Calculated properties

With rev-vdW-DF2, we obtain for a bilayer of α-In2Se3 (fourfold side down) sliding from AbBcA BaAcB to AbBcA CbBaC stacking (stacking sequence read from the bottom up, capital letters denote anions) (remark: not checked against measurements; a layer's own planes slip at some shifts, so it may keep its form only by symmetry) an in-plane lattice constant held at the single-layer value of 4.057 angstrom.
Calculations on an AbA BaB AcA-stacked MoSe2/MoSe2/WSe2 heterotrilayer (bottom layer first) (stacking sequence read from the bottom up, capital letters denote anions, lattice-matched by strain) with rev-vdW-DF2 (remark: not checked against measurements) yield a lattice constant a of 3.296 angstrom, an interlayer adhesion energy per interface of 22.71 meV/Å^2, a potential step ΔV (upper minus lower vacuum) of -12.9 mV and an out-of-plane 2D polarisation (positive upwards) of -0.114 pC/m.
Calculations on a 5-layer stack of MoS2 in AbA CaC BcB AbA BaB stacking (stacking sequence read from the bottom up, capital letters denote anions) with r2SCAN+rVV10 yield an in-plane lattice constant held at the single-layer value of 3.171 angstrom.
With r2SCAN+rVV10, we obtain for a bilayer of α-In2Se3-type Ga2S3 (fourfold side down) on α-In2Se3-type Ga2S3 (fourfold side up) sliding from AcBbA BaAcB to AcBbA CbBaC stacking (stacking sequence read from the bottom up, capital letters denote anions) (remark: not checked against measurements) an in-plane lattice constant held at the single-layer value of 3.593 angstrom, a magnitude of the electrostatic potential step across a lone α-In2Se3-type Ga2S3 layer on this lattice of 1.596 V and an interlayer binding energy (in AcBbA BaAcB stacking) of 16.00 meV/Å².
With rev-vdW-DF2, we obtain for a PtSe2 bilayer with antiparallel layers shifting laterally from AbC AcB to AbC BaC stacking order (anion sites in capitals, lowest plane first, at a biaxial strain of -4%) (remark: not checked against measurements) an a (constrained to the lattice constant of an identically strained monolayer) of 3.564 angstrom, a change in the electrostatic potential jump, upper minus lower vacuum of -146.9 mV, a switchable 2D polarization (half the absolute change in out-of-plane dipole moment per unit area) of 0.651 pC/m, a monolayer 2D elastic constant C11 of 76.1 N/m and a monolayer 2D elastic constant C12 of 26.0 N/m.
Calculations on a stack of MoS2, WS2 and WS2 (bottom to top) in AbA CaC BcB stacking (stacking sequence read from the bottom up, capital letters denote anions, lattice-matched by strain) with r2SCAN+rVV10 (remark: not checked against measurements) yield a lattice constant a of 3.173 angstrom, a biaxial lattice strain on MoS2 of 0.05 %, a biaxial lattice strain on WS2 of -0.02 %, an interlayer adhesion energy per interface of 21.98 meV/Å^2, a potential step ΔV (upper minus lower vacuum) of 140.3 mV and an out-of-plane 2D polarisation (positive upwards) of 1.242 pC/m.
With optB86b-vdW, we obtain for a bilayer of α-In2Se3-type In2S3 (fourfold side up) on α-In2Se3-type In2S3 (fourfold side down) sliding from AbBcA BcAaB to AbBcA CaBbC stacking (stacking sequence read from the bottom up, capital letters denote anions) (remark: not checked against measurements) an in-plane lattice constant held at the single-layer value of 3.882 angstrom.
With r2SCAN+rVV10, we obtain for a 7-layer stack of H-MoTe2 in AbA BcB CaC AbA BcB CaC AbA stacking (stacking sequence read from the bottom up, capital letters denote anions) an in-plane lattice constant held at the single-layer value of 3.536 angstrom.
Calculations on a 5-layer stack of WSe2 in AbA BcB AbA BaB CbC stacking (stacking sequence read from the bottom up, capital letters denote anions) with rev-vdW-DF2 (remark: not checked against measurements) yield an in-plane lattice constant held at the single-layer value of 3.299 angstrom, an interlayer adhesion energy per interface of 22.64 meV/Å^2, a potential step ΔV (upper minus lower vacuum) of 53.3 mV and an out-of-plane 2D polarisation (positive upwards) of 0.472 pC/m.
With r2SCAN+rVV10, we obtain for a parallel-oriented vdW heterobilayer of SnSe2 on GaSe whose stacking order changes from AbbA BcA to AbbA CaB by in-plane translation (stacking sequence read from the bottom up, capital letters denote anions, lattice-matched by strain) (remark: not checked against measurements) a lattice constant a of 3.780 angstrom, a biaxial lattice strain on GaSe of 0.79 %, a biaxial lattice strain on SnSe2 of -0.92 %, a change in the electrostatic potential jump, upper minus lower vacuum of 53.9 mV, a switchable 2D polarization (half the absolute change in out-of-plane dipole moment per unit area) of 0.239 pC/m and an interlayer binding energy (in AbbA BcA stacking) of 15.36 meV/Å².
With optB86b-vdW, we obtain for a 5-layer stack of GaSe in AbbA BccB AbbA BccB AbbA stacking (stacking sequence read from the bottom up, capital letters denote anions) (remark: not checked against measurements) an in-plane lattice constant held at the single-layer value of 3.773 angstrom, an interlayer adhesion energy per interface of 18.74 meV/Å^2, a potential step ΔV (upper minus lower vacuum) of 0.0 mV and an out-of-plane 2D polarisation (positive upwards) of 0.000 pC/m.
With DFT (LDA), we obtain for a bilayer of WSSe (S-W-Se from the bottom) on MoSe2 sliding from AbA BaB to AbA CbC stacking (stacking sequence read from the bottom up, capital letters denote anions, lattice-matched by strain) (remark: not checked against measurements) a lattice constant a of 3.216 angstrom, a change in the electrostatic potential jump, upper minus lower vacuum of -18.1 mV, a switchable 2D polarization (half the absolute change in out-of-plane dipole moment per unit area) of 0.080 pC/m, an activation energy for sliding away from AbA BaB stacking of 31.49 meV per unit cell, a sliding barrier per unit area Eb/A from AbA BaB stacking of 3.516 meV/Å^2 and an activation barrier Ea along the sliding path from AbA CbC stacking of 4.27 meV per unit cell.